Calculated properties

Crystal & Space group & Method & Result \\
\hline
KMn2Cr3Te8 & C2/m & r2SCAN+rVV10 & number of 5s electrons per tellurium atom in filled states 1.8; barycentre of the filled part of the Te 5s band referenced to the Fermi energy -11.14 eV; number of 5p electrons per tellurium atom in filled states 4.6; barycentre of the filled part of the Te 5p band referenced to the Fermi energy -2.74 eV \\
Pt6CuGa & P4/mmm & r2SCAN & number of 4p electrons per gallium atom in filled states 2.2; barycentre of the filled part of the Ga 4p band referenced to the Fermi energy -5.07 eV \\
Na2Ga2TeSe3 & C2 & r2SCAN+rVV10 & number of 4s electrons per gallium atom in filled states 1.0; DOS-weighted average of E − E_VBM over occupied Ga 4s states -6.91 eV; number of 4p electrons per gallium atom in filled states 1.8; number of 5s electrons per tellurium atom in filled states 1.7; DOS-weighted average of E − E_VBM over occupied Te 5s states -10.29 eV; number of 5p electrons per tellurium atom in filled states 4.6 \\
La2Pd4Zn3Sn & P-4m2 & r2SCAN & number of 3d electrons per zinc atom in filled states 10; barycentre of the filled part of the Zn 3d band referenced to the Fermi energy -7.26 eV; number of 5s electrons per tin atom in filled states 1.4; barycentre of the filled part of the Sn 5s band referenced to the Fermi energy -7.68 eV; number of 5p electrons per tin atom in filled states 3.0; barycentre of the filled part of the Sn 5p band referenced to the Fermi energy -2.85 eV \\
Ti3Ru2Sn3 & P-62m & r2SCAN & number of 5p electrons per tin atom in filled states 2.8; barycentre of the filled part of the Sn 5p band referenced to the Fermi energy -3.69 eV \\
NiPd12Bi3 & P4/mmm & r2SCAN & number of 6p electrons per bismuth atom in filled states 2.9; barycentre of the filled part of the Bi 6p band referenced to the Fermi energy -4.64 eV \\
C7H2ClF3O2 & P2_1/c & r2SCAN+rVV10 & number of 3p electrons per chlorine atom in filled states 5.0; DOS-weighted average of E − E_VBM over occupied Cl 3p states -3.16 eV; number of 2p electrons per fluorine atom in filled states 5.2; DOS-weighted average of E − E_VBM over occupied F 2p states -6.01 eV \\
TiCu2 & I4/mmm & r2SCAN & number of 3d electrons per titanium atom in filled states 3.0; barycentre of the filled part of the Ti 3d band referenced to the Fermi energy -2.21 eV; number of 3d electrons per copper atom in filled states 9.7; barycentre of the filled part of the Cu 3d band referenced to the Fermi energy -3.79 eV \\
KTl2GaF6 & Fm-3m & r2SCAN & number of 3p electrons per potassium atom in filled states 6.0; DOS-weighted average of E − E_VBM over occupied K 3p states -9.73 eV; number of 6s electrons per thallium atom in filled states 1.9; DOS-weighted average of E − E_VBM over occupied Tl 6s states -1.72 eV; number of 6p electrons per thallium atom in filled states 0.4; DOS-weighted average of E − E_VBM over occupied Tl 6p states -2.13 eV \\
Ti8Ga2C3N3 & P-3m1 & r2SCAN & number of 3d electrons per titanium atom in filled states 2.7; barycentre of the filled part of the Ti 3d band referenced to the Fermi energy -3.04 eV; number of 4s electrons per gallium atom in filled states 1.2; barycentre of the filled part of the Ga 4s band referenced to the Fermi energy -6.10 eV; number of 4p electrons per gallium atom in filled states 2.3; barycentre of the filled part of the Ga 4p band referenced to the Fermi energy -2.73 eV \\
Sc4Pd2AuGa & R-3m & r2SCAN & number of 3d electrons per scandium atom in filled states 1.8; barycentre of the filled part of the Sc 3d band referenced to the Fermi energy -2.26 eV; number of 4d electrons per palladium atom in filled states 9.3; barycentre of the filled part of the Pd 4d band referenced to the Fermi energy -3.52 eV; number of 5d electrons per gold atom in filled states 9.6; barycentre of the filled part of the Au 5d band referenced to the Fermi energy -5.54 eV \\
Sc3NiCu2Al3 & P-62m & r2SCAN & number of 3d electrons per scandium atom in filled states 1.9; barycentre of the filled part of the Sc 3d band referenced to the Fermi energy -1.84 eV; number of 3d electrons per nickel atom in filled states 8.9; barycentre of the filled part of the Ni 3d band referenced to the Fermi energy -2.10 eV; number of 3d electrons per copper atom in filled states 9.6; barycentre of the filled part of the Cu 3d band referenced to the Fermi energy -3.53 eV \\